DFT results

- AgCu7Ir8Re8S32 [I-42m, No. 121]: HSE volume 16.9 Å³ per atom
- CoGaO3 [R3c], no spin: r2SCAN+U density 6.48 g/cm³
- Co3Ni4Pt [Pmmm]: r²SCAN net moment 1.17 μB per atom
- Y6CrGe [C2/m, No. 12]: r²SCAN density 4.74 g/cm³, energy above competing phases 93 meV/atom, cohesive energy 4.23 eV/atom, states at Fermi level 0.68 per eV per atom
- BeSnBi2 [P3m1, No. 156]: r2SCAN+rVV10 density 7.94 g/cm³, energy above competing phases 102 meV/atom, states at Fermi level 0.17 per eV per atom
- Pb2OI2 [C2/m, No. 12]: DD-r2SCANH with spin-orbit coupling excess of the least direct gap over the band gap by DD-r2SCANH 0.06 eV
- Nb3Te4 [P6_3/m, No. 176]: r2SCAN+rVV10 calculated band gap 0.00 eV [measured: band gap 0 eV (Nb3Te4 type, a metal, no gap)]
- NaAg2F6 [C2/c]: HSE calculated least direct gap 1.27 eV
- half-Heusler LiMnAs: HSE calculated least direct gap 1.68 eV
- Mg5VO6 [P4/mmm, No. 123]: r²SCAN volume 9.4 Å³ per atom
- Hf2GeN4 [Pmma]: HSE calculated band gap 0.00 eV
- B26P3 [P-1, No. 2]: r²SCAN bulk modulus 208 GPa